First-principles data

Q: What does r2SCAN + T-matrix and Boltzmann transport give for tellurium replacing antimony (Te_Sb) in cubic gallium antimonide (defects of charge +1 at 1 × 10²⁰ cm⁻³, no scattering by free electrons or holes) (remark: this method missed its lab check on dopants that give free carriers; the defect's scattering is probably a little low)?
A: The LTC at 300 K with a 20 nm boundary MFP is 4.33 W m-1 K-1, the LTC at 300 K with a 100 nm boundary MFP is 10.0 W m-1 K-1 and the LTC at 300 K with a 1000 nm boundary MFP is 20.9 W m-1 K-1.

Q: What does PBEsol (partly with r2SCAN force constants) + T-matrix and Boltzmann transport give for Mg on Al's site in α-Al2O3 in R-3c (charge -1, no free-carrier scattering, averaged over directions) (remark: the same calculation in r2SCAN missed its lab check on dopants that give free carriers; the defect's scattering is probably a little low)?
A: The κ_lat(300 K) at a defect concentration of 1×10¹⁷ cm⁻³ is 36.5 W m-1 K-1, the κph (T = 300 K, n_def = 1 × 10¹⁸ cm⁻³) is 36.4 W m-1 K-1, the κL at 300 K with 1 × 10¹⁹ defects/cm³ is 36.3 W m-1 K-1, the κL at 300 K with 1 × 10²⁰ defects/cm³ is 35.1 W m-1 K-1 and the lattice thermal conductivity κL (300 K, 1e21 defects/cm³) is 28.8 W m-1 K-1.

Q: What does r2SCAN + T-matrix and Boltzmann transport give for Ga on Si's site in 4H-SiC in P63mc (4H polytype, hexagonal (h) Si site, charge -1, no free-carrier scattering, 1e20 defects/cm³, averaged over directions) (remark: this method missed its lab check on dopants that give free carriers; the defect's scattering is probably a little low)?
A: The LTC at 300 K with a 20 nm boundary MFP is 25.8 W m-1 K-1, the LTC at 300 K with a 100 nm boundary MFP is 56.1 W m-1 K-1 and the LTC at 300 K with a 1000 nm boundary MFP is 103 W m-1 K-1.

Q: What does HSE06 (partly with r2SCAN force constants) + T-matrix and Boltzmann transport give for niobium replacing silicon (Nb_Si) in beta-silicon nitride (charge state +1, free-carrier scattering neglected, defect concentration 1 × 10²⁰ cm⁻³, directionally averaged) (remark: the same calculation in r2SCAN missed its lab check on dopants that give free carriers; the defect's scattering is probably a little low; may not be converged in the phonon mesh; this method makes the pure crystal's conductivity far too high)?
A: The phonon thermal conductivity at 300 K with defect-induced force-constant changes but no mass difference is 116 W m-1 K-1.

Task: estimate the HSE06 (partly with r2SCAN force constants) + T-matrix and Boltzmann transport result for titanium replacing gallium (Ti_Ga) in zinc-blende gallium arsenide (charge state +1, free-carrier scattering neglected) (remark: the same calculation in r2SCAN missed its lab check on dopants that give free carriers; the defect's scattering is probably a little low; from a small supercell, whose images affect the defect strongly).
Answer: κ_lat(300 K) at a defect concentration of 1×10¹⁷ cm⁻³ 46.2 W m-1 K-1, κph (T = 300 K, n_def = 1 × 10¹⁸ cm⁻³) 45.8 W m-1 K-1, κL at 300 K with 1 × 10¹⁹ defects/cm³ 42.9 W m-1 K-1, κL at 300 K with 1 × 10²⁰ defects/cm³ 29.3 W m-1 K-1 and lattice thermal conductivity κL (300 K, 1e21 defects/cm³) 12.1 W m-1 K-1

Q: What does HSE06 (partly with r2SCAN force constants) + T-matrix and Boltzmann transport give for Br on Si's site in diamond cubic Si in Fd-3m (charge +1, no free-carrier scattering) (remark: the same calculation in r2SCAN missed its lab check on dopants that give free carriers; rough, as its electronic state depends on the k-points)?
A: The κ_lat(300 K) at a defect concentration of 1×10¹⁷ cm⁻³ is 172 W m-1 K-1, the κph (T = 300 K, n_def = 1 × 10¹⁸ cm⁻³) is 163 W m-1 K-1, the κL at 300 K with 1 × 10¹⁹ defects/cm³ is 128 W m-1 K-1 and the κL at 300 K with 1 × 10²⁰ defects/cm³ is 63.9 W m-1 K-1.

Q: What does HSE06 (partly with r2SCAN force constants) + T-matrix and Boltzmann transport give for molybdenum replacing gallium (Mo_Ga) in wurtzite gallium nitride (defect conc. 1E20/cm3, q = +1, 2 unpaired e⁻, directional avg., excl. free-carrier scattering) (remark: the same calculation in r2SCAN missed its lab check on dopants that give free carriers; leaves out scattering by the defect's spin or reorientation; from a small supercell, whose images affect the defect strongly)?
A: The lattice thermal conductivity at 300 K with defect scattering from the mass difference only is 202 W m-1 K-1.

Task: estimate the r2SCAN + T-matrix and Boltzmann transport result for aluminum replacing tin (Al_Sn) in tetragonal rutile tin dioxide (defects of charge -1 at 1 × 10²⁰ cm⁻³, no scattering by free electrons or holes) (remark: this method missed its lab check on dopants that give free carriers; the defect's scattering is probably a little low).
Answer: κL (⊥ c, 300 K) 34.1 W m-1 K-1 and κph(300 K) along c 47.8 W m-1 K-1

Q: What does r2SCAN + T-matrix and Boltzmann transport give for Ta on Si's site in zinc-blende GeSi in F-43m (ordered model, charge +1, Ta relaxed off the site, like an interstitial beside a vacancy, no free-carrier scattering) (remark: this method missed its lab check on dopants that give free carriers; the real, disordered material conducts heat much less well)?
A: The κ_lat(300 K) at a defect concentration of 1×10¹⁷ cm⁻³ is 126 W m-1 K-1, the κph (T = 300 K, n_def = 1 × 10¹⁸ cm⁻³) is 114 W m-1 K-1, the κL at 300 K with 1 × 10¹⁹ defects/cm³ is 71.1 W m-1 K-1 and the κL at 300 K with 1 × 10²⁰ defects/cm³ is 27.6 W m-1 K-1.

Task: estimate the HSE06 (partly with r2SCAN force constants) + T-matrix and Boltzmann transport result for a substitutional palladium impurity (Pd_C) in diamond (carbon) (defects of charge +2 at 1 × 10²⁰ cm⁻³, no scattering by free electrons or holes) (remark: the same calculation in r2SCAN missed its lab check on dopants that give free carriers; from a small supercell, whose images affect the defect strongly).
Answer: lattice thermal conductivity at 300 K with defect scattering from the mass difference only 582 W m-1 K-1 and phonon thermal conductivity at 300 K with defect-induced force-constant changes but no mass difference 964 W m-1 K-1

Task: estimate the PBEsol (partly with r2SCAN force constants) + T-matrix and Boltzmann transport result for scandium replacing hafnium (Sc_Hf) in monoclinic hafnium oxide in P2_1/c, no. 14 (charge state -1, free-carrier scattering neglected, defect concentration 1 × 10²⁰ cm⁻³, directionally averaged) (remark: the same calculation in r2SCAN missed its lab check on dopants that give free carriers; the defect's scattering is probably a little low; the host's anharmonic force constants fit less well than usual).
Answer: LTC at 300 K with a 20 nm boundary MFP 5.03 W m-1 K-1, LTC at 300 K with a 100 nm boundary MFP 7.85 W m-1 K-1 and LTC at 300 K with a 1000 nm boundary MFP 10.9 W m-1 K-1

Q: What does r2SCAN + T-matrix and Boltzmann transport give for titanium replacing indium (Ti_In) in zinc-blende indium phosphide in F-43m, no. 216 (defects of charge +1 at 1 × 10²⁰ cm⁻³, no scattering by free electrons or holes) (remark: this method missed its lab check on dopants that give free carriers; the defect's scattering is probably a little low)?
A: The LTC at 300 K with a 20 nm boundary MFP is 3.80 W m-1 K-1, the LTC at 300 K with a 100 nm boundary MFP is 8.40 W m-1 K-1 and the LTC at 300 K with a 1000 nm boundary MFP is 16.9 W m-1 K-1.